Computed values

| Compound | Space group | Case | Functional | Hi donor level below the CBM [eV] | EA − EV [eV] | Ionization energy of the deepest defect level, measured from the nearer band edge [eV] |
|---|---|---|---|---|---|---|
| CaMgS2 | R-3m | interstitial H (H(i)) | r2SCAN, against HSE06's band edges | 1.58 | 2.22 | 1.58 |